Computed values

compound, space group, theory, remark, net magnetic moment μ [μB/atom]
CsTmHgS3, Cmcm, r2SCAN+rVV10, 4f moments left out, 0.00
Zr2TaTe6 (zirconium tantalum telluride), C2/m, r2SCAN, -, 0.00
CuMnInSe3, P-4, r2SCAN+rVV10, -, 0.00
AuInTe2 (gold indium telluride), R-3m, r2SCAN+rVV10, -, 0.00